| Compound | Method | Remark | Result |
|---|---|---|---|
| single Mo adatom on a 1-ML pseudomorphic Rh overlayer on Ru(0001) | r2SCAN+rVV10 | not checked against measurements; the added element's arrangement is assumed | ΔE_hop, easy direction 0.536 eV |
| single Co adatom on the Cu(111) surface | RPBE | the same calculation in r2SCAN+rVV10 missed its lab check on barriers | ΔE_hop, easy direction 0.042 eV |
| single Mo adatom on the W(211) surface | GGA-PBEsol | the same calculation in r2SCAN+rVV10 missed its lab check on barriers | ΔE_hop, easy direction 0.764 eV; hopping diffusion barrier E_hop along the next-easiest direction after the easiest 2.860 eV; exchange diffusion barrier with a surface atom 1.866 eV |